DFT results

Task: estimate the DFT-PBEsol result for HfTiNbSn (space group P4mm).
Answer: density of states within about 0.2 eV of the Fermi energy 0.710 states/eV per atom, Fermi velocity averaged over the Fermi surface 3.728 10⁵ m/s, G_Hill 54.08 GPa, Young's modulus E in the Hill approximation 142.4 GPa, elastic stiffness c11 175.6 GPa and elastic stiffness c12 117.1 GPa

Task: estimate the DFT-PBEsol result for Mg2TaPt4Si3 (space group P-4m2) (remark: doubtful).
Answer: density of states within about 0.2 eV of the Fermi energy 0.326 states/eV per atom

Q: What does DFT-r2SCAN give for IrRu5 (space group Cmmm)?
A: The density of states within about 0.2 eV of the Fermi energy is 0.965 states/eV per atom.

Q: What does MS1 give for MgTl2P2 (space group P63/mmc)?
A: The density of states within about 0.2 eV of the Fermi energy is 0.166 states/eV per atom.

Task: estimate the DFT-r2SCAN result for Fe5Pt2PdNi2 (space group P4/mmm) (under biaxial strain of +2.4% in the (100) plane, other dimensions fixed).
Answer: density of states within about 0.2 eV of the Fermi energy 0.654 states/eV per atom, spin polarization ratio near the Fermi energy -56.53 % and max. atomic spin moment ms 3.174 Bohr magnetons

Task: estimate the DFT-PBEsol result for Ni6ZnGe (space group P-6m2).
Answer: density of states within about 0.2 eV of the Fermi energy 1.076 states/eV per atom, spin polarization ratio near the Fermi energy -37.15 % and max. atomic spin moment ms 0.183 Bohr magnetons

Q: What does rev-vdW-DF2 give for Zr2S (space group P63/mmc) (at 10 GPa)?
A: The density of states within about 0.2 eV of the Fermi energy is 0.436 states/eV per atom.

Q: What does r2SCAN-L give for ordered Hf0.5Ti2.5Sn2 (space group P4/m) (under biaxial strain of +1.5% in the (001) plane)?
A: The density of states within about 0.2 eV of the Fermi energy is 0.915 states/eV per atom.

Task: estimate the optB88-vdW result for Pd4AgGa (space group Cmmm).
Answer: density of states within about 0.2 eV of the Fermi energy 0.360 states/eV per atom

Q: What does DFT-PBEsol give for Ni3Fe (space group Pmmn) (under biaxial strain of -3% in the (001) plane, other dimensions fixed) (remark: doubtful: the average over energy may be far from the value at the Fermi level itself, and can even change the other way)?
A: The density of states within about 0.2 eV of the Fermi energy is 0.795 states/eV per atom.

Task: estimate the r2SCAN+SOC result for Pt4Cd3Al (space group I4/mmm).
Answer: density of states within about 0.2 eV of the Fermi energy 0.238 states/eV per atom

Task: estimate the DFT (LDA) result for Ti2Si (space group I4/mcm).
Answer: density of states within about 0.2 eV of the Fermi energy 0.537 states/eV per atom

Q: What does DFT (LDA) give for rutile NbO2 (space group P42/mnm)?
A: The density of states within about 0.2 eV of the Fermi energy is 0.507 states/eV per atom and the energy per atom referenced to the I41/a structure is 14.52 meV atom⁻¹.

Task: estimate the TM result for NiAs-type PtSb.
Answer: density of states within about 0.2 eV of the Fermi energy 0.449 states/eV per atom and Fermi velocity averaged over the Fermi surface 7.509 10⁵ m/s

Q: What does r2SCAN+rVV10 give for HfN (space group P63/mmc) (under uniaxial strain of -1.5% in the [0001] direction)?
A: The density of states within about 0.2 eV of the Fermi energy is 0.234 states/eV per atom, the E_strained − E_unstrained is 4.471 meV atom⁻¹ and the σ_uniaxial (tensile > 0) is -8.563 GPa.

Task: estimate the rVV10 result for VBSe (space group R-3m) (on the lattice of NbBSe).
Answer: density of states within about 0.2 eV of the Fermi energy 0.365 states/eV per atom

Task: estimate the DFT-r2SCAN result for L12 NbRu3 (space group Pm-3m) (+1.2% uniaxial strain along [110]).
Answer: density of states within about 0.2 eV of the Fermi energy 1.081 states/eV per atom, Fermi velocity averaged over the Fermi surface 4.940 10⁵ m/s and σ_uniaxial (tensile > 0) 3.843 GPa

Task: estimate the DFT-r2SCAN result for Ru3Co2Rh3 (space group Pmm2).
Answer: density of states within about 0.2 eV of the Fermi energy 1.044 states/eV per atom, spin polarization ratio near the Fermi energy 4.01 % and max. atomic spin moment ms 1.871 Bohr magnetons

Task: estimate the WC result for Hf2PdZn (space group Fm-3m).
Answer: density of states within about 0.2 eV of the Fermi energy 1.240 states/eV per atom and Fermi velocity averaged over the Fermi surface 3.096 10⁵ m/s

Task: estimate the r2SCAN+SOC result for PtIn3 (space group I4/mmm).
Answer: density of states within about 0.2 eV of the Fermi energy 0.424 states/eV per atom and Fermi velocity averaged over the Fermi surface 9.026 10⁵ m/s

Task: estimate the SCAN result for Ir4In3Sn3 (space group P2/m).
Answer: density of states within about 0.2 eV of the Fermi energy 0.331 states/eV per atom

Q: What does DFT-r2SCAN give for W2Co3PtNi2 (space group Pmm2)?
A: The density of states within about 0.2 eV of the Fermi energy is 0.729 states/eV per atom, the G_Hill is 116.2 GPa, the Young's modulus E in the Hill approximation is 307.6 GPa, the Poisson's ratio νH in the Hill approximation is 0.323, the speed of sound (longitudinal, polycrystalline) is 5.502 km/s and the polycrystalline shear wave velocity is 2.814 km/s.

Task: estimate the DFT-HSE06 result for Ga2B2As3Sb (space group P3m1).
Answer: density of states within about 0.2 eV of the Fermi energy 0.135 states/eV per atom

Task: estimate the DFT-PBEsol result for In2SnGeSe4 (space group P2/m).
Answer: density of states within about 0.2 eV of the Fermi energy 0.443 states/eV per atom